Computed values

With rev-vdW-DF2, we obtain for an ordered monolayer of the sulfonic acid C8H18O3S (R-SO3H → RSO3* + H*, R = octyl, H* on a surface anion) on unpassivated (110) face of rutile-structured SnO2 (surface density 4.66 molecules per nm², 2 in each cell) (remark: this kind of calculation missed its lab check; sensitive to the slab's thickness; such tilts were far too large; not every molecule is bonded to the surface) an avg. tail tilt vs. surface normal of 34 deg.

With harmonic transition-state theory on r2SCAN+rVV10//rev-vdW-DF2, we obtain for the reaction step from Al(CH3)3* and RuF5* to Al(CH3)3F* and RuF4* on the Ru(0001) facet (remark: the same calculation in rev-vdW-DF2 missed its lab check on barriers; a lower path, on which other bonds change too, may exist; the barrier may be far too high, as the top wasn't joined to the reactant; no saddle, as the path falls straight to the products; further bonds break past the saddle) a log10 k_fwd (s⁻¹ per site, unit coverages) at 200 °C of 6.3, a log10 k_fwd (s⁻¹ per site, unit coverages) at 300 °C of 7.4 and a log10 k_fwd (s⁻¹ per site, unit coverages) at 400 °C of 8.2.

Calculations on La on Hf's site next to Sn on Hf's site in monoclinic HfO2 in P21/c (charge -1, atom: O with 1 Sn at 1.97 Å, 1 Hf at 2.06 Å and 1 La at 2.26 Å, 2.0 Å from the defect) with r2SCAN ΔSCF (remark: such values missed their lab check) yield an O 1s core-level shift relative to the same site in the perfect crystal of -0.36 eV, an O 1s XPS chemical shift vs. the mean of all oxygen sites in the defect-free crystal of -0.60 eV, an initial-state term of ΔEB(O 1s) (defective minus perfect crystal, same site) of -0.33 eV and a core-hole screening component of the oxygen 1s XPS chemical shift vs. the same crystallographic site in the defect-free crystal of -0.03 eV.

Calculations on an extra Hf atom in amorphous Ti47N33O20 (relaxed from the largest voids, mean over sites) with r2SCAN (remark: a learned potential made the glass) yield a QTAIM charge of Hf at the saddle point of the hop with the smallest migration barrier of 2.23 e, a QTAIM atomic volume of Hf at the saddle point of the hop with the smallest migration barrier of 11.9 Å³, a local magnetic moment of Hf at the transition state of the lowest-barrier jump of 0 Bohr magnetons and a d_min(Hf–X), X = any atom, at the lowest-energy-barrier saddle point of 2.01 Å.